First-principles data

Compound	Space group	Case	Method	Remark	Result
clean monoclinic HfO<sub>2</sub>(001) surface	-	F atom (bonded to Si, and to Hf of the surface; F-Si 1.71 Å, F-surface Hf 2.20 Å) of intact adsorbed SiF4, coverage = 0.95/nm2	r2SCAN+rVV10	the surface is metastable, as it has a lower form; at best metastable, as a reacted form is lower; a bond of the surface opens	height relative to the topmost heavy atom of the surface before adsorption 0.4 Å
titanium carbide TiC	Fm-3m, no. 225	vacancy-mediated potassium diffusion, replacing titanium, with a titanium-site vacancy as its partner	RPBE on r2SCAN geometries	not checked against measurements; an upper bound; a lower path may be missing; activation energies built on it missed their lab check	3D migration barrier 4.84 eV; highest saddle-point energy for solute jumps, relative to the most stable solute–vacancy pair 1.13 eV
vacant As site close to the coherent, pseudomorphic In<sub>0.5</sub>Ga<sub>0.5</sub>As/InP(001) interface	-	depth in In<sub>0.5</sub>Ga<sub>0.5</sub>As = 0.8 Å relative to interface 1, first-shell neighbours 1×Ga, 3×In	TASK	one site in one model; one charge is only metastable; the same calculation in HSE06 missed its lab check	(+3/+2) charge transition level above the VBM of In<sub>0.5</sub>Ga<sub>0.5</sub>As -0.29 eV; (+3/+1) charge transition level above the VBM of In<sub>0.5</sub>Ga<sub>0.5</sub>As -0.51 eV; (+2/+1) charge transition level above the VBM of In<sub>0.5</sub>Ga<sub>0.5</sub>As -0.73 eV
amorphous In-Ga-Zn-O (In:Ga:Zn = 2:3:1)	-	O atom (bonded to 3 In at 2.05 to 2.13 Å), pristine, quenched model 5	r2SCAN with semicore states	such values missed their lab check; a learned potential made the glass	¹⁷O quadrupole coupling constant (C_Q) 5.12 MHz
amorphous SiO<sub>2</sub> surface with 4.1 fluorine atoms per square nanometer	-	etch step (*O)3SiF + ClF3(g) → (*O)2SiF2 + *OClF2 (ClF3 breaking the Si-O back bond), central Si with r(Si–F) = 1.56 Å and r(Si–O) = 1.61, 1.62, 1.64 Å before reaction, scissile bond 1.64 Å, A<sub>cell</sub> = 1.45 nm²	r2SCAN+rVV10	this method missed its lab check on barriers; a lower path may exist; one patch of a glass that a learned potential made; one site of one small amorphous model; the surface is metastable, as it has a lower form	E<sub>act</sub> (adsorbed reactants → TS) 0.83 eV; transition-state energy relative to the separated reactants 0.29 eV; back-reaction barrier 1.59 eV; overall barrier height (largest energy of any state relative to any preceding state) 0.83 eV
clean Rh(111) single-crystal surface	-	ordered monolayer of the phosphonic acid C10H6F17O3P (R-PO(OH)2 → RPO3* + H2, R = 1H,1H,2H,2H-perfluorodecyl)	BEEF-vdW on rev-vdW-DF2 geometries	not checked against measurements; a small difference, which magnifies errors	grafting energy per additional molecule between grafting densities of 2.30 and 2.68 nm⁻² (negative = favourable) -1.9 eV; grafting energy per additional molecule between grafting densities of 2.68 and 3.22 nm⁻² (negative = favourable) -1.4 eV
the reaction CH2C(CH2)NH2* → CH2C(CH2)NH* + H* on Ni/Si-terminated NiSi(010) (axes b < a < c)	-	-	r2SCAN+rVV10//rev-vdW-DF2	not checked against measurements	ΔE<sub>r</sub> (each adsorbed species calculated separately) -0.46 eV
one H2 molecule on free-standing graphene with a 16-atom hole (four rings, fused as in pyrene) whose 10 rim atoms are replaced by O	-	-	HSE06-D3(BJ) on r2SCAN+rVV10 geometries	r2SCAN+rVV10 missed its lab check on the few such cases measured; partly strain, at r2SCAN+rVV10's lattice constant; only a gas that has settled in a well meets a barrier	energy of the penetration transition state with respect to the free gas -0.037 eV
Mn-doped Ru(10-11) (one substitutional Mn in the topmost layer)	-	-	rev-vdW-DF2	this method missed its lab check on pure metals	ΔE<sub>subst</sub> with atomic Mn(g) as source and Ru(s) as sink -4.19 eV; segregation energy E<sub>seg</sub> with respect to the same type of site at a depth of 4.4 Å (negative if this site is favoured) -0.31 eV
out-diffusion of F at the C54-TiSi<sub>2</sub>(131) surface terminated by both Si and Ti	-	axes a < b < c, the most weakly bound atom of an adsorbed layer of 9.5 F atoms/nm² (7 per cell), with the others left on the surface, from its most stable site up to 2.15 Å deep to that on the surface	rev-vdW-DF2	not checked against measurements; metastable, as a structure with a displaced host atom lies over 1 eV lower; the saddle leads to a state with another adatom moved	overall energy barrier without zero-point correction 0.09 eV
otherwise clean InP(110) surface	-	reaction H2(g) + Cl* → H* + HCl(g) (exchange with a surface group; the molecule's H atom bonds to the surface group's Cl atom, and the rest of the molecule stays on the surface) at a surface In atom, with an H-terminated P neighbour, 1.47 nm² supercell	r2SCAN+rVV10	-	ZPE(separated products) − ZPE(separated reactants) 0.05 eV
cubic Y<sub>2</sub>O<sub>3</sub>	-	defect pair of a vacant oxygen site and nitrogen replacing oxygen (Va<sub>O</sub>–N<sub>O</sub>), charge -1, C1 symmetry, local vibrational mode: the only one	HSE06 at r2SCAN's lattice	its lab check passed, but had no case like this; may lie within the host's longitudinal optical band	harmonic vibrational wavenumber 628 cm⁻¹
beta-Si<sub>3</sub>N<sub>4</sub>	P6<sub>3</sub>/m, no. 176	defect pair of titanium replacing silicon and carbon replacing silicon (Ti<sub>Si</sub>–C<sub>Si</sub>), charge -3, spin 1/2, about C1 symmetry, nucleus: Si with 4 N at 1.67 to 1.76 Å, 3.03 Å from the atom with the most spin	r2SCAN on HSE06 geometries	-	Voronoi spin population of the atom 0.005 electrons
alpha-Al<sub>2</sub>O<sub>3</sub>	-	iridium replacing aluminum (Ir<sub>Al</sub>), charge +2, spin 1, about C1 symmetry, nucleus: Al with 6 O at 1.79 to 2.12 Å, 2.89 Å from the atom with the most spin	DD-PBE0 on HSE06 geometries	the isotropic part lacks core polarization	²⁷Al isotropic hyperfine coupling constant 4.91 MHz; ²⁷Al dipolar hyperfine coupling b (A<sub>∥</sub> = a<sub>iso</sub> + 2b) 1.05 MHz
SiH2Cl2 adsorbed on Si-terminated Mo3Si(110) precovered with 5.9 I per nm²	-	1.35 nm² cell	rev-vdW-DF2	an adsorbed state may be short-lived	r(Cl–Si) within the adsorbate 2.06 Å; r(Si–H) within the adsorbate 1.48 Å
clean Ir(111) single-crystal surface	-	ordered monolayer of the sulfonic acid C12H26O3S (R-SO3H → RSO3* + ½ H2, R = dodecyl)	optB88-vdW on rev-vdW-DF2 geometries	not checked against measurements; a thicker slab probably binds a little more strongly; a small difference, which magnifies errors	grafting energy per additional molecule between grafting densities of 3.93 and 4.49 nm⁻² (negative = favourable) -2.1 eV; grafting energy per additional molecule between grafting densities of 4.49 and 5.24 nm⁻² (negative = favourable) -1.0 eV
a 4-layer stack of GaSe in AbbA BaaB AccA CaaC stacking	-	sites lettered from the bottom, anions in capitals	DFT (LDA)	not checked against measurements	lattice parameter fixed to that of the isolated monolayer 3.706 Å; electrostatic potential jump from the vacuum below to the vacuum above -30.2 mV; perpendicular 2D polarization P<sub>⊥</sub> (positive from bottom to top) -0.267 pC/m
otherwise hydrogen-covered germanium (001)-(2×1) surface	-	reaction SiH2CH3* + H* → SiH2* + CH4(g) (elimination from an adsorbed fragment; the group's CH3 leaves with the other site's H) at neighbouring atoms of two dimers in one row (Ge-SiH2CH3 and Ge-H), 2.56 nm² slab cell	rev-vdW-DF2//r2SCAN+rVV10	not checked against measurements; a state with two lone dangling bonds may have a lower, spin-polarized form; other bonds change too; the path's product lies well above the lowest	ΔE<sub>rxn</sub> (adsorbed products, before desorption) 0.92 eV
otherwise clean Ge(001)-2×1	-	reaction F* + H* → HF(g) (recombinative desorption) at the two atoms of one dimer (Ge-F and Sn-H), 2.56 nm² cell	HSE06-D3(BJ)//r2SCAN+rVV10	r2SCAN+rVV10 missed its lab check on barriers	reaction barrier 1.70 eV; reverse barrier height with respect to the products in their adsorbed state 0.86 eV
gas-phase dissociative electron attachment e⁻ + MnCp(CO)2(PF3) → MnCp(CO)(PF3)⁻ + CO	-	-	r2SCAN-D4//ωB97X-D3(BJ)	not checked against measurements; the double hybrid and the other functionals disagree	thermochemical reaction threshold ΔE(0 K) 0.76 eV
4H-SiC	-	defect pair of a vacant silicon site and boron replacing carbon (Va<sub>Si</sub>–B<sub>C</sub>), Si_h–C_k site pair, total magnetization 2 μ_B (q = -1) and 1 μ_B (q = -2)	hybrid DFT (HSE06)	the same atoms are lower as another defect; the carrier changes its orbital on the way; from an extrapolated curve; such barriers missed their lab check, and real ones can be far lower	ΔE<sub>b</sub> for electron capture, q = -1 (classical, from potential energy curves along the configuration coordinate) 0.13 eV
O_i near the a-HfO<sub>2</sub>/a-In<sub>2</sub>O<sub>3</sub> interface	-	interface 1, depth 1.4 Å into a-In<sub>2</sub>O<sub>3</sub>, CN(In) = 2 and CN(O) = 1 for charge +2, CN(In) = 4 for charge -2	hybrid DFT (HSE06)	one site in one model; not converged with the cell's size; this method missed its lab check	effective correlation energy U_eff at charge state -1 -1.21 eV
Ge<sub>4</sub>SeS<sub>3</sub>	P-1, no. 2	tantalum replacing germanium (Ta<sub>Ge</sub>), ordered alloy, Wyckoff position 2i, coordinated by 3 S at an average distance of 2.44 Å	hybrid DFT (HSE06)	-	nearest-neighbor Ta-S distance (charge state 0) 2.49 Å; magnitude of the Ta displacement from its lattice site for defect charge 0 0.81 Å; nearest-neighbor Ta-S distance (charge state -1) 2.46 Å; magnitude of the Ta displacement from its lattice site for defect charge -1 0.82 Å; nearest-neighbor Ta-S distance (charge state -2) 2.46 Å; magnitude of the Ta displacement from its lattice site for defect charge -2 0.86 Å
SnO2	P42/mnm	rutile-type structure, in shear on (001) along [010], other stresses relaxed	DFT (r2SCAN)	-	bond distance r_Sn–O (bond with the largest elongation, shear strain 0%) 2.067 Å; bond distance r_Sn–O (bond with the largest elongation, shear strain 1.4%) 2.073 Å; bond distance r_Sn–O (bond with the largest elongation, shear strain 3.5%) 2.082 Å; bond distance r_Sn–O (bond with the largest elongation, shear strain 7%) 2.099 Å; bond distance r_Sn–O (bond with the largest elongation, shear strain 10.5%) 2.116 Å; bond distance r_Sn–O (bond with the largest elongation, shear strain 14%) 2.135 Å